Sc1 Te4 (P4/mcc, #124) by r2SCAN -> Drude plasma frequency 3.0 eV, root mean square electron velocity on the Fermi surface 0.53 ×10⁶ m/s, logarithmic average phonon frequency ω$_{log}$ 9.7 meV, Allen–Dynes root-mean-square phonon frequency ω$_{2}$ 13 meV, Eliashberg function moment 2∫ω α²F(ω) dω 100 meV², phonon energy at 50% of the integrated e-ph coupling strength λ 9.9 meV
Zr3RhIrIn3 (P-6) by PBEsol with spin–orbit coupling -> Drude plasma frequency 3.1 eV, root mean square electron velocity on the Fermi surface 0.43 ×10⁶ m/s, spin-summed density of states at the Fermi energy 0.40 per eV per atom, electron–phonon coupling constant λ 0.30, λ$_{tr}$ 0.33, energy below which phonons contribute 50% of the transport coupling constant λ$_{tr}$ 14 meV
cubic Laves phase LuIr$_{2}$ by r2SCAN -> Drude plasma frequency 2.7 eV, root mean square electron velocity on the Fermi surface 0.29 ×10⁶ m/s, spin-summed density of states at the Fermi energy 0.59 per eV per atom, electron–phonon coupling constant λ 0.43, λ$_{tr}$ 0.51, energy below which phonons contribute 50% of the transport coupling constant λ$_{tr}$ 11 meV
Al1 Co2 Fe1 (P4/mmm, #123) by PBEsol -> ħω_p (majority spin) 4.5 eV, majority-spin electronic density of states N_↑(E$_{F}$) 0.19 per eV per atom, λ (majority spin) 0.13, transport EPC parameter in the majority spin channel 0.13, minority-spin plasma energy 1.6 eV, minority-spin DOS at E$_{F}$ 0.069 per eV per atom
pyrite-type PtBi2 (Pa-3) by PBEsol with spin–orbit coupling -> Drude plasma frequency 2.1 eV, root mean square electron velocity on the Fermi surface 0.49 ×10⁶ m/s, logarithmic average phonon frequency ω$_{log}$ 8.5 meV, Allen–Dynes root-mean-square phonon frequency ω$_{2}$ 11 meV, Eliashberg function moment 2∫ω α²F(ω) dω 15 meV², phonon energy at 50% of the integrated e-ph coupling strength λ 8.2 meV
Te3 Y4 Zn1 (Cmmm, #65) by r2SCAN -> Drude plasma frequency 2.4 eV, root mean square electron velocity on the Fermi surface 0.45 ×10⁶ m/s, spin-summed density of states at the Fermi energy 0.32 per eV per atom, electron–phonon coupling constant λ 0.19, λ$_{tr}$ 0.21, energy below which phonons contribute 50% of the transport coupling constant λ$_{tr}$ 14 meV
Hf2 N1 Ti1 (Immm, #71) by r2SCAN -> plasma frequency along the a axis 4.7 eV, plasma energy ħω_p in the b direction 2.9 eV, Drude plasma energy ħω_p in the c direction 3.2 eV
Al1 Er1 Pd1 (Pnma, #62) by r2SCAN -> Drude plasma frequency 3.7 eV, root mean square electron velocity on the Fermi surface 0.51 ×10⁶ m/s, spin-summed density of states at the Fermi energy 0.39 per eV per atom, electron–phonon coupling constant λ 0.33, λ$_{tr}$ 0.33, energy below which phonons contribute 50% of the transport coupling constant λ$_{tr}$ 12 meV
Hf$_{2}$AlN MAX phase (P6$_{3}$/mmc, #194) by r2SCAN -> Drude plasma frequency 4.4 eV, root mean square electron velocity on the Fermi surface 0.60 ×10⁶ m/s, spin-summed density of states at the Fermi energy 0.33 per eV per atom, electron–phonon coupling constant λ 0.33, λ$_{tr}$ 0.34, energy below which phonons contribute 50% of the transport coupling constant λ$_{tr}$ 21 meV
Rh1 Ta8 (I4/mmm, #139) by PBEsol with spin–orbit coupling -> plasma frequency along the a axis 4.2 eV, Drude plasma energy ħω_p in the c direction 6.5 eV
ZrRu2 (P63/mmc) by r2SCAN -> plasma frequency along the a axis 2.6 eV, Drude plasma energy ħω_p in the c direction 3.4 eV
YRhSn (P-62m) by PBEsol with spin–orbit coupling -> plasma frequency along the a axis 2.6 eV, Drude plasma energy ħω_p in the c direction 4.1 eV
Al2 Ba3 Sn2 (Immm, #71) by r2SCAN -> Drude plasma frequency 2.0 eV, root mean square electron velocity on the Fermi surface 0.39 ×10⁶ m/s, logarithmic average phonon frequency ω$_{log}$ 12 meV, Allen–Dynes root-mean-square phonon frequency ω$_{2}$ 15 meV, Eliashberg function moment 2∫ω α²F(ω) dω 69 meV², phonon energy at 50% of the integrated e-ph coupling strength λ 12 meV
Ti3Rh2In3 (P-62m) by r2SCAN -> Drude plasma frequency 2.5 eV, root mean square electron velocity on the Fermi surface 0.33 ×10⁶ m/s, logarithmic average phonon frequency ω$_{log}$ 18 meV, Allen–Dynes root-mean-square phonon frequency ω$_{2}$ 20 meV, Eliashberg function moment 2∫ω α²F(ω) dω 110 meV², phonon energy at 50% of the integrated e-ph coupling strength λ 20 meV
B2 Ta1 Ti1 (Amm2, #38) by r2SCAN -> plasma frequency along the a axis 6.7 eV, plasma energy ħω_p in the b direction 4.0 eV, Drude plasma energy ħω_p in the c direction 3.8 eV
ScPd6Sb (P4/mmm) by PBEsol with spin–orbit coupling -> plasma frequency along the a axis 3.1 eV, Drude plasma energy ħω_p in the c direction 2.9 eV
Ca1 La1 Pt2 (Amm2, #38) by r2SCAN -> plasma frequency along the a axis 4.3 eV, plasma energy ħω_p in the b direction 4.2 eV, Drude plasma energy ħω_p in the c direction 3.6 eV
Hf$_{2}$InC MAX phase (P6$_{3}$/mmc, #194) by PBEsol with spin–orbit coupling -> Drude plasma frequency 4.0 eV, root mean square electron velocity on the Fermi surface 0.65 ×10⁶ m/s, spin-summed density of states at the Fermi energy 0.25 per eV per atom, electron–phonon coupling constant λ 0.16, λ$_{tr}$ 0.18, energy below which phonons contribute 50% of the transport coupling constant λ$_{tr}$ 17 meV
Be2 Cu1 (Fd$\bar{3}$m, #227) by r2SCAN -> Drude plasma frequency 5.9 eV, root mean square electron velocity on the Fermi surface 0.92 ×10⁶ m/s, spin-summed density of states at the Fermi energy 0.14 per eV per atom, electron–phonon coupling constant λ 0.17, λ$_{tr}$ 0.18, energy below which phonons contribute 50% of the transport coupling constant λ$_{tr}$ 43 meV
Au1 Mg2 Sr1 (Cmcm, #63) by PBEsol with spin–orbit coupling -> Drude plasma frequency 3.7 eV, root mean square electron velocity on the Fermi surface 0.48 ×10⁶ m/s, logarithmic average phonon frequency ω$_{log}$ 12 meV, Allen–Dynes root-mean-square phonon frequency ω$_{2}$ 16 meV, Eliashberg function moment 2∫ω α²F(ω) dω 79 meV², phonon energy at 50% of the integrated e-ph coupling strength λ 13 meV
Al5 Rh2 (P6$_{3}$/mmc, #194) by r2SCAN -> Drude plasma frequency 2.5 eV, root mean square electron velocity on the Fermi surface 0.66 ×10⁶ m/s, logarithmic average phonon frequency ω$_{log}$ 22 meV, Allen–Dynes root-mean-square phonon frequency ω$_{2}$ 26 meV, Eliashberg function moment 2∫ω α²F(ω) dω 87 meV², phonon energy at 50% of the integrated e-ph coupling strength λ 22 meV
Ag4 Al1 Mg1 (Amm2, #38) by r2SCAN -> Drude plasma frequency 7.9 eV, root mean square electron velocity on the Fermi surface 1.21 ×10⁶ m/s, spin-summed density of states at the Fermi energy 0.28 per eV per atom, electron–phonon coupling constant λ 0.32, λ$_{tr}$ 0.33, energy below which phonons contribute 50% of the transport coupling constant λ$_{tr}$ 11 meV
Ca2 Mg1 Pt2 (Immm, #71) by PBEsol with spin–orbit coupling -> Drude plasma frequency 4.5 eV, root mean square electron velocity on the Fermi surface 0.61 ×10⁶ m/s, logarithmic average phonon frequency ω$_{log}$ 13 meV, Allen–Dynes root-mean-square phonon frequency ω$_{2}$ 17 meV, Eliashberg function moment 2∫ω α²F(ω) dω 63 meV², phonon energy at 50% of the integrated e-ph coupling strength λ 13 meV
Ta3 W1 (Immm, #71) by PBEsol with spin–orbit coupling -> plasma frequency along the a axis 7.8 eV, plasma energy ħω_p in the b direction 6.8 eV, Drude plasma energy ħω_p in the c direction 5.7 eV
HfRh3Zn2 (P-3m1) by PBEsol with spin–orbit coupling -> Drude plasma frequency 3.9 eV, root mean square electron velocity on the Fermi surface 0.52 ×10⁶ m/s, logarithmic average phonon frequency ω$_{log}$ 15 meV, Allen–Dynes root-mean-square phonon frequency ω$_{2}$ 18 meV, Eliashberg function moment 2∫ω α²F(ω) dω 41 meV², phonon energy at 50% of the integrated e-ph coupling strength λ 16 meV
Al1 Na1 Si1 (P4/nmm, #129) by r2SCAN -> Drude plasma frequency 1.6 eV, root mean square electron velocity on the Fermi surface 0.38 ×10⁶ m/s, spin-summed density of states at the Fermi energy 0.14 per eV per atom, electron–phonon coupling constant λ 0.31, λ$_{tr}$ 0.42, energy below which phonons contribute 50% of the transport coupling constant λ$_{tr}$ 22 meV
Mo2 Pt1 Rh1 (Pmm2, #25) by r2SCAN -> Drude plasma frequency 6.0 eV, root mean square electron velocity on the Fermi surface 0.62 ×10⁶ m/s, spin-summed density of states at the Fermi energy 0.53 per eV per atom, electron–phonon coupling constant λ 0.37, λ$_{tr}$ 0.39, energy below which phonons contribute 50% of the transport coupling constant λ$_{tr}$ 22 meV
Cu2 K1 Se2 (I4/mmm, #139) by r2SCAN -> plasma frequency along the a axis 3.1 eV, Drude plasma energy ħω_p in the c direction 1.2 eV
Ga1 Pt1 Zr1 (P$\bar{6}$2c, #190) by PBEsol with spin–orbit coupling -> Drude plasma frequency 1.6 eV, root mean square electron velocity on the Fermi surface 0.22 ×10⁶ m/s, spin-summed density of states at the Fermi energy 0.33 per eV per atom, electron–phonon coupling constant λ 0.36, λ$_{tr}$ 0.37, energy below which phonons contribute 50% of the transport coupling constant λ$_{tr}$ 13 meV
Al2 Sr1 (Imma, #74) by r2SCAN -> plasma frequency along the a axis 3.1 eV, plasma energy ħω_p in the b direction 1.8 eV, Drude plasma energy ħω_p in the c direction 2.1 eV
In1 Pt1 Tb1 (P$\bar{6}$2m, #189) by r2SCAN -> plasma frequency along the a axis 3.1 eV, Drude plasma energy ħω_p in the c direction 5.0 eV
Zr10Ga6C (P-31m) by r2SCAN -> plasma frequency along the a axis 1.7 eV, Drude plasma energy ħω_p in the c direction 3.3 eV